Calculated properties

We ran DFT (r2SCAN) on interstitial O near the interface of amorphous Al2O3 on amorphous InGaZn4O7 (0.1 Å into the amorphous Al2O3 from interface 1, bonded to 2 O at charge +2, bonded to 2 Al + 3 Zn at charge -2) (remark: one site in one model; one charge is only metastable; the glass itself may hold the carrier; not converged with the cell's size; its depth differs with its charge; the same calculation in HSE06 missed its lab check) and found that its transition level above valence band of amorphous InGaZn4O7 (+1/0) is -0.09 eV.

We ran hybrid DFT (HSE06) on N_O point defect close to the interface of amorphous HfO2 on amorphous InGaZn4O7 (0.2 Å into the amorphous InGaZn4O7 from interface 2, at a site bonded to 2 Hf + 1 Zn) (remark: one site in one model; one charge is only metastable; the glass itself may hold the carrier; includes a wider rearrangement of the stack; not converged with the cell's size; this method missed its lab check) and found that its transition level above valence band of amorphous InGaZn4O7 (+3/+2) is 2.79 eV, its transition level below conduction band of amorphous InGaZn4O7 (+3/+2) is -0.32 eV, its transition level above valence band of amorphous HfO2 (+3/+2) is 2.81 eV and its transition level below conduction band of amorphous HfO2 (+3/+2) is 2.75 eV.